Computed values

Compound; Symmetry; Case; Theory; Enthalpy difference with respect to the Ibam structure [meV atom⁻¹]
SiO2; I41/amd; at 8 GPa; PET-OMAD-S+D3(BJ) (machine-learned potential); -453.5